First-principles data

Calculations on a surface Si atom (bonded to O and Si, and to 2 O of the adsorbate; 0.4 Å below the adsorbate-free surface's top heavy atom) beside reacted RuO4 (split into O2Ru (on Si) and 2 × O (on Si)) on OH/H-terminated Si(100)-(2×1) (one of each per dimer, all OH on the same side of the dimer row) (surface coverage 0.85 nm⁻²) with r2SCAN+rVV10 (remark: other products may be lower) yield a bond distance R(Si–O) of 1.63 Å, a d(Si–Si) of 2.41 Å, a shortest Si–O bond length to the adsorbate of 1.63 Å and a distance from Si to its farthest bonded O neighbour in the adsorbate of 1.68 Å.